Within HISS, F interstitial near the amorphous SiO<sub>2</sub>/amorphous InGaZnO<sub>4</sub> interface (1.7 Å into the amorphous InGaZnO4 from interface 2, bonded to 1 Ga + 1 Zn at charge +1, bonded to 1 In + 1 Zn at charge -1, Fermi level at the VBM of amorphous InGaZnO4, against F2 molecules) (remark: one site in one model; includes a wider rearrangement of the stack; the defect moves or rebonds away from this site; not checked against measurements) is found to have a formation energy (charge +1) of -2.64 eV. The H<sub>i</sub>-H<sub>i</sub> complex in zincblende AlAs [F-43m, cubic] (charge 0, nearly D2d symmetry, local vibrational mode: the 3rd highest of 3, mainly a rattling of the whole H2 molecule) was studied in RPBE at r2SCAN's lattice, where its harmonic wavenumber (64-site cell, one k-point) equals 545 cm-1. The etch step (*Ge)3GeBr + H(g) → (*Ge)2GeHBr + *Ge• (H• breaking the Ge-Ge back bond) on Ge(111) surface with each topmost Ge atom bonded to one Br atom (simulation cell of 1.25 nm²) was studied in HSE06-D3(BJ)//r2SCAN+rVV10 (remark: its electronic state is in doubt; its k-points omit Γ, so the gap may be too wide), where its calculated gap of the thin slab with its surface states (with the products adsorbed) equals 0.32 eV. A Si atom (in C4H12NSi; bonded to 2 H and N, and to O of the surface) of the adsorbed product of the step O-H* + SiH2(NEt2)2 → O-SiH2(NEt2)* + HNEt2 on In<sub>2</sub>O<sub>3</sub>(111) (bixbyite, hydroxylated, bridging OH: 3.4 nm⁻²) (adsorption density 0.56 nm⁻²) was studied in PBEsol ΔSCF on r2SCAN+rVV10 geometries (remark: its lab check passed, but had no case like this; the product may have lower forms), where its core-level Si 2p3/2 binding energy (from the vacuum level of the adsorbate-free surface, calibrated to one measured line) equals 105.16 eV. Within r2SCAN+rVV10, a 6-atom Au cluster on β-Si3N4(10-10) with 4.5 NH2 and 4.5 NH per nm² (lowest flat-lying form) is found to have a shortest Au-Au distance within the cluster of 2.52 Å, a shortest distance to a surface N atom of 2.11 Å, a net Bader charge on the cluster of -0.51 e, a net Hirshfeld spin moment on the cluster of 0.0 μB and an adhesion energy against the free cluster frozen in this shape (positive if bound) of 6.12 eV. Within binary-encounter-Bethe (BEB) theory on G0W0 levels//ωB97X-D3(BJ), gaseous P(vinyl) (name: vinylphosphorus) (remark: this method missed its lab check) is found to have a peak total electron-impact ionization cross section of 9.08 Å². the wet-etch step in which HF and H<sub>3</sub>O⁺ in water jointly break the Sc-N bond of the ScN cluster model Sc(OH)F(H<sub>2</sub>O)-NHSc(OH)<sub>2</sub>(H<sub>2</sub>O) (with 3 extra waters treated explicitly, 1 mol L⁻¹ preassembled etchant, metal first coordinates the incoming group) was studied in ωB97M-V/SMD//B3LYP-D4 (remark: this method missed its lab check; the change with temperature is unreliable; the metal has fewer neighbors than in many solids, so may react far more easily than its film; the metal may hold too few waters; ωB97M-V's barriers on metals are below measured ones; forms with a further bridge, which can be much lower, were left out), where its Gibbs energy barrier at 80 °C (largest rise from the reactants or any minimum reached first) equals 60.3 kJ/mol and its log10 of the Eyring rate per bond in s⁻¹ (80 °C, 1 mol/L of preassociated etchant) equals 4.0. a V_S–2H complex near the a-Al<sub>2</sub>O<sub>3</sub>/monolayer MoS<sub>2</sub> interface (interface 1, 1.5 Å deep in the monolayer MoS<sub>2</sub>) was studied in HSE06+D3(BJ) (remark: one site in one model; this method missed its lab check), where its transition level above valence band of monolayer MoS2 (+2/+1) equals 0.71 eV and its transition level above valence band of monolayer MoS2 (+1/0) equals 1.18 eV.